Simulation summary

When the removal of one surface atom as SiCl(g) on Si(111) terminated with 1 ML Cl (one per top Si atom) and carrying an extra 1.7 Cl/nm² (1.15 nm² surface cell) is calculated with r2SCAN+rVV10 (remark: not checked against measurements; a rebuilt layer, which a real surface needn't reach; an upper bound), the lowest-energy removal cost among the sites examined, any ligands taken off the surface is 5.39 eV.